Calculated properties

Task: estimate the r2SCAN meta-GGA result for an In atom (bonded to 5 O; 2.86 Å from the defect) at an O vacancy (charge +2; the missing O was bonded to 1 In, 1 Ga and 2 Zn; nearest metals Zn at 2.0 Å, Ga at 2.1 Å, Zn at 2.1 Å, In at 2.9 Å and Zn at 3.1 Å) in low-density amorphous structure of InGaZnO₄ at 4.75 grams per cubic centimetre (remark: such values missed their lab check, which had only other elements; a learned potential made the glass).
Answer: quadrupole coupling C_Q of ¹¹⁵In -302 MHz and field-gradient asymmetry η 0.55